In the lab, GeSe (Pnma) shows a density of 5.6 g/cm³ (orthorhombic, 298 K). Within vdW-DF-cx, α-germanium(II) selenide in Pnma, orthorhombic is found to have a density of 5.48 g/cm³, an energy above competing phases of 17 meV/atom and a states at Fermi level of 0.01 per eV per atom.

Within DFT-r2SCAN, Rb₃ZrF₇ in P4/mbm, tetragonal is found to have a density of 3.84 g/cm³, an energy above competing phases of 32 meV/atom and a cohesive energy of 4.79 eV/atom.

Within r2SCAN, averaged at 300 K, Na₂Ge(BO₃)₂ in R-3m, rhombohedral is found to have a mean hole mass of 1.50 mₑ.

(AsI₃)(PI₃) in R3, rhombohedral was studied in r2SCAN+rVV10, where its depth of the polar well equals 95.5 meV per atom and its barrier to reversing the polarisation equals 95.5 meV per atom.

Within PBEsol, Reuss's bound at 300 K, half-Heusler LiCdP in F-43m is found to have a Reuss bulk modulus at 300 K by PBEsol of 56.5 GPa.

BaAgF5 in I-4m2 was studied in DFT-HSE06, where its computed least direct gap equals 1.88 eV.

Measurements on YN (Fm-3m) find a density of 5.89 g/cm³ (X-ray density). Within DFT-PBEsol, rock-salt yttrium(III) nitride in Fm-3m, cubic is found to have a density of 5.97 g/cm³.

LiAlSiS₄ in P222, orthorhombic was studied in evGW0, where its computed band gap equals 5.37 eV.